With PBEsol, we obtain for rhombohedral CaGeSi [R3m, rhombohedral] an atomic volume of 22.7 Å³ per atom.
Calculations on monoclinic La3Al3N2O6 [Cm, monoclinic] (under uniaxial strain of -3% in the [010] direction) with PBEsol yield an atomic volume of 14.7 Å³ per atom.
Calculations on trigonal CdZnS2 (cadmium zinc sulfide) [P3m1, trigonal] ((0001) in-plane biaxial strain of -3%) with LDA yield an atomic volume of 20.5 Å³ per atom.
Calculations on trigonal Zn5HgSe5Te [P3m1, trigonal] with LDA yield an atomic volume of 23.7 Å³ per atom.